DFT results

formula & case & method & Bader charge of the reacting Cl atom at the transition state [e] & Bader charge of the reacting H atom at the transition state [e] \\
\hline
bare Cu(111) surface & reaction Cl* + H* → HCl (ligand's removal by adsorbed hydrogen; following HCl → Cl* + H*), cell cross-section 0.88 nm² parallel to the surface & r²SCAN+rVV10 & -0.42 & 0.10 \\